Compound	Space group	Case	Theory	Remark	Result
Cl-atom loss on electron ionization of gaseous BFCl2 (products: BFCl⁺ + Cl + 2 e⁻)	-	-	B2GP-PLYP-D3(BJ)//ωB97X-D3(BJ)	not checked against measurements	thermochemical threshold energy at 0 K 12.92 eV
indium monoarsenide	F-43m	interstitial lithium at a (110) antiphase domain boundary, after a lateral shift from the ideal structure, charge state +1	r²SCAN	not checked against measurements	segregation energy (on the lowest site in the fault, negative if bound) 0.148 eV; segregation energy (on the lowest site near the fault, negative if bound) -0.030 eV
reaction Mo(CH2CHCH2)Cp(CO)2* → Mo(CH2CHCH2)Cp(CO)* + CO* on Mo(110) precovered with 1.7 (Cp) per nm²	-	1.75 nm² surface supercell	rev-vdW-DF2	this method missed its lab check on clean surfaces' barriers	energy of the transition state relative to the gas-phase reactant -4.63 eV; energy of the transition state less that on the clean surface, both relative to the gas 0.16 eV
bare Rh(111)	-	O atom (bonded to N) of intact adsorbed NO, coverage 1.01 per nm²	RPBE ΔSCF on r2SCAN+rVV10 geometries	not checked against measurements	core-level O 1s binding-energy shift (relative to O bonded to 2 H in gaseous H2O, after adding the adsorbate-free surface's work function) -4.19 eV
Al2Sc	Fd-3m	Sc on the Al site (Sc_Al)	r2SCAN + defect scattering theory	not checked against measurements	residual resistivity in the dilute limit 34.4 μΩ cm per at.%
alpha-quartz silicon(IV) oxide	P3_221	Na–B complex (Na_i–B_Si), charge 0, C1 symmetry, local vibrational mode: the highest of 3, mostly of atoms other than the defect's B, in a phonon gap	r²SCAN	its lab check passed, but had no case like this	harmonic wavenumber 988 cm-1
gaseous HfF	-	name: hafnium monofluoride	ωB97M-V//ωB97X-D3(BJ)	spin-contaminated	Hf 5d share of the orbital emptied by vertical ionization 79 %; Hf 6s share of the orbital emptied by vertical ionization 11 %; share of the orbital emptied by vertical ionization that lies outside the free atoms' occupied shells 10 %; root-mean-square radius of the orbital emptied by vertical ionization 1.4 Å
K + Hf system (two neutral atoms in free space)	-	lowest-energy state found, μ > 0 for Hf(δ+) polarity	scalar-relativistic r2SCAN	-	dipole moment (1.3 Å apart) -0.30 D; dipole moment (1.4 Å apart) -0.89 D; dipole moment (1.5 Å apart) -1.41 D; dipole moment (1.6 Å apart) -1.94 D; dipole moment (1.8 Å apart) -3.01 D; dipole moment (2 Å apart) -4.17 D
amorphous oxide with a metal composition of In:Ga:Zn = 1:3:2	-	In atom (neighbours O at 2.11, 2.12, 2.18, 2.19, 2.29 and 2.44 Å; nearest metal Ga at 2.97 Å; 2.44 Å from the defect) at an O vacancy (charge +1; the missing O was bonded to 1 In and 3 Ga; nearest metals Ga at 1.6 Å, Ga at 1.8 Å, Ga at 2.3 Å, In at 2.4 Å and Ga at 3.2 Å)	LAK on r2SCAN geometries	a learned potential made the glass; this form is never the stable one in HSE06	net s spin on the atom (in its PAW sphere) -0.002 electrons; net p spin on the atom (in its PAW sphere) -0.002 electrons; net d spin on the atom (in its PAW sphere) 0.000 electrons
V_O+H complex in a-GaZnO with Ga:Zn = 2:1	-	site-averaged	HISS + transition-state theory with r2SCAN prefactors	a learned potential made the glass; not checked against measurements	log10 of the lowest-barrier hop's rate per second (charge +1, H moves among the metals, at 100 °C) -13.9; log10 of the lowest-barrier hop's rate per second (charge +1, H moves among the metals, at 250 °C) -6.1; log10 of the lowest-barrier hop's rate per second (charge +1, H moves among the metals, at 400 °C) -1.8
amorphous In-Ga-Zn oxide (In:Ga:Zn = 2:1:1)	-	O atom (bonded to 2 In and 2 Zn; 2.71 Å from the defect) at interstitial H (charge -1; as H on metal; nearest metals In at 1.8 Å, In at 2.3 Å, Zn at 2.4 Å, Zn at 3.0 Å and Zn at 3.1 Å)	HSE06 on r2SCAN geometries	such values missed their lab check; a learned potential made the glass; usually not the lowest form at this charge	quadrupole coupling C_Q of ¹⁷O 2.29 MHz
the reaction Mo(N(CH3)2)4(g) + 6 SiH2Cl2(g) → MoSi2(s) + 4 SiHCl3(g) + 4 CH3NCH2(g) + 6 H2(g)	-	-	ωB97M(2) with measured sublimation enthalpies and rev-vdW-DF2's formation energy of the solid	the same calculation in ωB97M-V missed its lab check	reaction enthalpy at 298 K 0.37 eV
(11-20) slab in vacuum with 3 cation layers cleaved from bulk wurtzite AlN (space group P6_3mc)	-	nothing adsorbed on either face	HSE06 on r2SCAN+rVV10 geometries	not checked against measurements; the k-mesh can miss a band edge	ionisation energy (mean of both faces) 6.02 eV; electron affinity (mean of both faces) 2.79 eV; calculated band gap (counting any surface states) 3.23 eV
a Ti vacancy in a stack of orthorhombic Hf0.5Zr0.5O2 between TiN(111) electrodes with 5.6 more O per nm²	-	2.3 Å inside the electrode from interface 1, at a site bonded to 6 N, 6.3×10¹³ per cm²	HSE06	one site in one model; run without spin; only its sign was checked against measurements	shift of the electron barrier (positive if the effective work function rises) 0.03 eV
AuCu3-type ScPd3	-	monocrystalline, zero surface specularity, mean over crystallographic orientations	PBEsol + a Boltzmann size-effect model	not checked against measurements; its bulk resistivity comes from a calculation that missed its lab check	thin-film resistivity at 295 K (5 nm thick) 25.7 μΩ cm; thin-film resistivity at 295 K (10 nm thick) 19.1 μΩ cm; thin-film resistivity at 295 K (20 nm thick) 15.3 μΩ cm; thin-film resistivity at 295 K (50 nm thick) 12.9 μΩ cm
a-InGaZnO4 obtained at a quenching rate of 270 K ps⁻¹	-	O atom (bonded to 1 Ga and 3 Zn; 2.65 Å from the defect) at an O vacancy (charge +2; the missing O was bonded to 1 In, 1 Ga and 2 Zn; nearest metals In at 2.4 Å, Zn at 2.4 Å, Ga at 2.6 Å, Zn at 3.0 Å and Zn at 3.2 Å)	r²SCAN	such values missed their lab check; a learned potential made the glass	quadrupole coupling C_Q of ¹⁷O 2.08 MHz; field-gradient asymmetry η 0.44
perovskite SrTiO3 with 2 Sr replaced by Ba in a supercell of 8 formula units	-	monoclinic Cm, one special quasirandom structure, stress-free, pseudocubic axes a ≤ b ≤ c	r2SCAN+rVV10	this method missed its lab check; the cell is polar, so this may be a frozen ferroelectric's response; omits the quantum motion that keeps real SrTiO3 non-polar	soft-mode frequency along a 55 cm-1; soft-mode frequency along b 97 cm-1; soft-mode frequency along c 97 cm-1; soft-mode share of the ionic permittivity along a 0.98; soft-mode share of the ionic permittivity along b 0.22; soft-mode share of the ionic permittivity along c 0.22
a-TiO2 (4.1 OH/nm²)	-	reaction C6H11* + H2 → C6H12 + H* at a full inhibitor layer of 3-hexyne (bound by hexyne + H* → C6H11*; 2.7 per nm²), lateral cell area 1.46 nm², under 10 Pa of gas	transition-state theory on optB88-vdW//r2SCAN+rVV10	r2SCAN+rVV10 missed its lab check on layers' densities and losses; one patch of a glass that a learned potential made; with estimated vibrations	log10 of the rate constant of the reaction from the adsorbed state in s⁻¹ (250 °C) -19.8
gas-phase dissociation GaMe2(iBu)⁻ → GaMe(iBu)⁻ + CH3	-	-	ωB97M-V//ωB97X-D3(BJ)	not checked against measurements; the ion is at best metastable	dissociation energy at 0 K 2.03 eV
zircon-type hafnium(IV) silicate	-	N substituting for O (N_O), charge +2, spin 1/2, about C1 symmetry, nucleus: Hf with 7 O at 2.01 to 2.46 Å and 1 N at 2.19 Å, 2.19 Å from the atom with the most spin	HSE06	a lower, rearranged state exists; the isotropic part lacks core polarization	isotropic ¹⁷⁷Hf hyperfine coupling a -12.6 MHz; axial ¹⁷⁷Hf hyperfine coupling b (A∥ = a + 2b) -0.60 MHz
amorphous Ga2O3	-	one He atom, at one cell's bottleneck, in a ring of 4 Ga and 4 O atoms, centred 1.83 Å from the nearest atom of the undisturbed glass, closest contact He to O 2.00 Å	rev-vdW-DF2 on r2SCAN+rVV10 geometries	not checked against measurements; a learned potential made the glass	barrier to permeation (highest point of the easiest path through the glass, relative to the free gas) 1.46 eV; barrier to diffusion (highest point of the easiest path through the glass, relative to the lowest site) 1.21 eV
the gas-phase ligand exchange WF6 + Si2H6 → WHF5 + SiH3SiH2F	-	-	transition-state theory with Eckart tunneling on ωB97M-V//ωB97X-D3(BJ)	not checked against measurements	log10 of the reaction probability per collision (100 °C, high-pressure limit) -20.3; log10 of the reaction probability per collision (200 °C, high-pressure limit) -17.0; log10 of the reaction probability per collision (300 °C, high-pressure limit) -14.8; log10 of the reaction probability per collision (400 °C, high-pressure limit) -13.3
clean W(110) surface	-	reaction Ru(tmm)(CO)3 → Ru(tmm)(CO)3* (between the inhibitors; Ru(tmm)(CO)3 = tricarbonyl(trimethylenemethane)ruthenium) at a full inhibitor layer of ethanol (bound by EtOH → C2H5O* + ½ H2; 6.7 per nm²), less one molecule per cell,, lateral cell area 1.48 nm², under 10 Pa of gas	transition-state theory on optB88-vdW//r2SCAN+rVV10	not checked against measurements; a structure isn't fully relaxed; from a constrained structure, not a true saddle; the inhibitors move aside, over an unknown barrier; the reference layer relaxed to a lower form; the top may be a constrained point on the way into the layer; with estimated vibrations	log10 of the rate constant of the reaction from the adsorbed state in s⁻¹ (250 °C) -1.9
B2 RuAl	Pm-3m	Fe on Ru's site	r²SCAN	not checked against measurements	isotropic principal value of the elastic dipole (positive if it expands the crystal) 0.6 eV